RhIr2Pt (space group R3m); DFT-r2SCAN; density of states at the Fermi energy including spin-orbit interaction: 1.15 per eV per atom; atomisation energy per atom including spin-orbit effects: 5.79 eV per atom
Hf2Ga (space group P63/mmc); DFT-r2SCAN; density of states at the Fermi energy including spin-orbit interaction: 0.88 per eV per atom
Y4ZrIr5 (space group #123); DFT-r2SCAN; density of states at the Fermi energy including spin-orbit interaction: 0.40 per eV per atom; atomisation energy per atom including spin-orbit effects: 6.24 eV per atom
U3HfZr2N6 (space group C2/m); DFT-r2SCAN; density of states at the Fermi energy including spin-orbit interaction: 0.41 per eV per atom
HfZr2Pd4Sb4 (space group Pm); DFT-r2SCAN; density of states at the Fermi energy including spin-orbit interaction: 0.18 per eV per atom
TaIr3Ga2 (space group P4/mmm); DFT-r2SCAN; density of states at the Fermi energy including spin-orbit interaction: 0.28 per eV per atom
Gd2CI (space group #194); DFT-r2SCAN; density of states at the Fermi energy including spin-orbit interaction: 0.26 per eV per atom
ScAuSn (space group #186); DFT-r2SCAN; density of states at the Fermi energy including spin-orbit interaction: 0.15 per eV per atom
UIr2Zn20 (space group #227); DFT-r2SCAN; density of states at the Fermi energy including spin-orbit interaction: 0.26 per eV per atom
V3RhIr2 (space group #123); DFT-r2SCAN; density of states at the Fermi energy including spin-orbit interaction: 0.85 per eV per atom; atomisation energy per atom including spin-orbit effects: 5.83 eV per atom
Mg2HfPt9 (space group P4/mmm); DFT-r2SCAN; density of states at the Fermi energy including spin-orbit interaction: 0.75 per eV per atom; atomisation energy per atom including spin-orbit effects: 5.43 eV per atom
HfTaNb14 (space group #65); DFT-r2SCAN; density of states at the Fermi energy including spin-orbit interaction: 1.40 per eV per atom; atomisation energy per atom including spin-orbit effects: 6.39 eV per atom